First-principles data

HSE06 predicts that In3Te in Pnma, orthorhombic has a density of states within about 0.4 eV of the Fermi level of 0.316 states/eV per atom.